Calculated properties

CHC adlayer on the Al/Ir-terminated IrAl(110) surface, surface cell area 1.02 nm²
functional: rev-vdW-DF2
remark: not checked against measurements
integral formation energy per adsorbate at 1.0 nm⁻², CH₄(g)/H₂(g) references: 2.89 eV
integral formation energy per adsorbate at 2.0 nm⁻², CH₄(g)/H₂(g) references: 2.96 eV
integral formation energy per adsorbate at 2.9 nm⁻², CH₄(g)/H₂(g) references: 3.00 eV
integral formation energy per adsorbate at 3.9 nm⁻², CH₄(g)/H₂(g) references: 3.11 eV
integral formation energy per adsorbate at 4.9 nm⁻², CH₄(g)/H₂(g) references: 3.17 eV
integral formation energy per adsorbate at 5.9 nm⁻², CH₄(g)/H₂(g) references: 3.22 eV

Br-Si(100)(2×1) with one Si-Br bond on each dimer atom, one impact of a neutral 15 eV Ar atom, incident along the normal, aimed at a point 0.1 Å from the middle of the widest gap between the top atoms, on a line that passes 1.90 Å from Si 1.2 Å below the top and 0.15 Å from Si 2.5 Å below the top, slab at 0 K
functional: r2SCAN molecular dynamics
remark: the total energy wasn't well conserved; one trajectory, not a mean
final E_k(remaining atoms) at t = 700 fs: 5.10 eV
ΔE_pot(t_end = 700 fs): 4.28 eV
energy lost to the surrounding solid (modeled as damping) by the end of the simulation at 700 fs: 5.85 eV

gas-phase dissociation iPr-fmd → (CH3)2CHNCHN + iPr, parent molecule: the neutral radical of the N,N'-diisopropylformamidinato ligand
functional: CCSD(T)//ωB97X-D3(BJ)
remark: not checked against measurements
BDE(0 K): 3.31 eV

rutile TiO2, (100) film strained 25% of the way to the lattice of RuO2, space group Pnn2, the ideal rutile cell's axes
functional: DFT-PBEsol
remark: not checked against measurements
lattice parameter a: 4.584 Å
b: 4.561 Å
lattice parameter c: 2.978 Å
unit-cell volume per formula unit (V/Z): 31.13 Å^3

amorphous 4:1:1 indium-gallium-zinc oxide, In atom (bonded to 6 O; 3.92 Å from the defect) at an O vacancy (charge 0; the missing O was bonded to 2 In and 1 Ga; nearest metals In at 1.6 Å, In at 1.8 Å, Ga at 2.8 Å, In at 3.2 Å and In at 3.9 Å)
functional: LAK on r2SCAN geometries
remark: such values missed their lab check, which had only other elements; a learned potential made the glass; includes a lasting rearrangement of the glass
¹¹⁵In nuclear quadrupole coupling constant (C_Q): 239 MHz

ethanethiol inhibitor adsorbed on uncovered Ir(111), molecular adsorbate, areal density 0.98 nm⁻²
functional: r2SCAN+rVV10
remark: this method missed its lab check
ΔE_ads (negative means binding): -1.70 eV

one N atom replacing one O atom in amorphous In-Ga oxide (In:Ga atomic ratio 3:1), O site with d(O–Ga) = 1.85 Å and d(O–In) = 2.17, 2.31, 2.32 Å in the defect-free cell
functional: DFT-r2SCAN
remark: a learned potential made the glass; not checked against measurements, and a related check on crystals missed; a single hole may be bound too weakly; one site in one model; includes a lasting rearrangement of the glass
(+/0) level's depth below the conduction band minimum: 0.50 eV
(0/−) level's depth below the conduction band minimum: 0.55 eV
(+/0) level relative to the valence band maximum: 0.80 eV
(0/−) level relative to the valence band maximum: 0.74 eV

gaseous IrCp(CO)(PMe3)
functional: ωB97M-V//PBE0-D3(BJ)
ground-state spin multiplicity: 1